Simulation summary

| formula | space group | case | method | energy of formation for net charge +1 with the electron chemical potential at the VBM [eV] | energy of formation for net charge -1 with the electron chemical potential at the VBM [eV] |
|---|---|---|---|---|---|
| FeSi₄As₄ | P1, triclinic | Hᵢ center, in the growth limit that most favours this defect | r2SCAN with HSE06 band edges | 0.08 | 2.99 |